{"formula": "RbNaNb₂O₆", "sg": "Pm", "xc": "MACE-MPA-0 (machine-learned potential)", "V/N [Å^3/atom]": 14.0}